{"compound": "adsorbate-free InP(001) in the 2×4 mixed-dimer structure", "system": "neutral Ge atom on In's site, A = 2.77 nm² per surface cell", "method": "rev-vdW-DF2//r2SCAN+rVV10", "remark": "r2SCAN+rVV10 missed its lab check", "E_seg (layer 6 → top layer), negative if favorable [eV]": -0.39, "segregation energy from the sixth atomic layer to the second atomic layer (a fourfold site next to one cation) (negative if favourable) [eV]": -0.48, "segregation energy from the sixth atomic layer to the second atomic layer (a fourfold site next to two cations) (negative if favourable) [eV]": -0.61, "segregation energy from the sixth atomic layer to the second atomic layer (a threefold site next to one cation) (negative if favourable) [eV]": -0.46, "segregation energy from the sixth to the fourth atomic layer, negative if favourable [eV]": -0.33}
{"compound": "a-InGaZnO4", "system": "O atom (bonded to 4 Zn; 3.15 Å from the defect) at an O vacancy holding one H (charge +1; as H on metal; the missing O was bonded to 1 In, 1 Ga and 1 Zn; nearest metals Ga at 2.0 Å, Zn at 2.0 Å, In at 2.5 Å, Zn at 3.2 Å and In at 3.4 Å)", "method": "HSE06 on r2SCAN geometries", "remark": "such values missed their lab check; a learned potential made the glass; the sign means little, as η is near 1", "¹⁷O QCC (C_Q) [MHz]": -2.00}